Simulation summary

## orthorhombic langbeinite-type Tl$_2$Cd$_2$S$_3$O$_{12}$
r2SCAN results
E(VB) − E(VB−1): 0.00 eV

## BaWS4 [I41/a]
r2SCAN+rVV10 results
E(VB) − E(VB−1): 0.00 eV

## C$_{16}$H$_{12}$CdN$_{10}$S$_2$ [P$\bar{1}$, #2]
r2SCAN+rVV10 results
E(VB) − E(VB−1): 0.09 eV

## WLiNaS$_4$ [Cmcm, #63]
r2SCAN+rVV10 results
E(VB) − E(VB−1): 0.24 eV